Computed values

PBE+D3(BJ) predicts that a sheet of YCBr [C2/m] (2 layers) has an energy of cleavage of 0.25 J m-2.
PET-OMat-S+D3(BJ) (machine-learned potential) predicts that an ultrathin sheet of Bi1 Sb1 Te3 [C2/m] (2L) has an energy of cleavage of 0.41 J m-2.
PBE+D3(BJ) predicts that an ultrathin sheet of Bi1 Sb1 Se2 Te1 [C2/m] (2L) has an energy of cleavage of 0.42 J m-2.
PBE+D4 predicts that an ultrathin sheet of γ-indium monoselenide (1 ML) has an energy of cleavage of 0.31 J m-2.
PET-OMat-S+D3(BJ) (machine-learned potential) predicts that an ultrathin sheet of Ga2 In1 Se3 [Cm] (1 ML) has an energy of cleavage of 0.30 J m-2.
rev-vdW-DF2 gives an ultrathin sheet of Se1 Te1 W1 [P-3m1] (1 ML) an energy of cleavage of 0.37 J m-2.
PBE+D3(BJ) predicts that an ultrathin sheet of tetradymite-type Sb2SeTe2 [R-3m] (2L) has an energy of cleavage of 0.48 J m-2.
PET-OMat-S+D3(BJ) (machine-learned potential) predicts that an ultrathin sheet of Bi1 S1 Sb1 Te2 [R3m] (2L) has an energy of cleavage of 0.42 J m-2.
rev-vdW-DF2 predicts that an ultrathin sheet of Mo1 O6 W1 [Pm] (2L) has an energy of cleavage of 0.32 J m-2.
PET-OMAD-S+D3(BJ) (machine-learned potential) gives an ultrathin sheet of S2 Se1 Zr1 [Pm] (1 ML) an energy of cleavage of 0.59 J m-2.
r2SCAN+D3(BJ) predicts that an ultrathin sheet of Mo1 Te4 W1 [Cm] (2L) has an energy of cleavage of 0.44 J m-2.
r2SCAN+D3(BJ)-ATM predicts that an ultrathin sheet of 1T-titanium diselenide (3L) has an energy of cleavage of 0.34 J m-2.
PBE+D3(BJ) gives a sheet of HfTi3N4Cl4 [Cmm2] (2 layers) an energy of cleavage of 0.28 J m-2.
MACE-MPA-0+D3(BJ) (machine-learned potential) predicts that an ultrathin sheet of S1 Se1 Sn1 [P1] (1 ML) has an energy of cleavage of 0.37 J m-2.
PET-OMat-S+D3(BJ) (machine-learned potential) predicts that a sheet of ScAsSe2Te [R3m] (3 layers) has an energy of cleavage of 0.77 J m-2.
rev-vdW-DF2 gives a sheet of MgGeSi2O6 [R3] (1 layer) an energy of cleavage of 0.28 J m-2.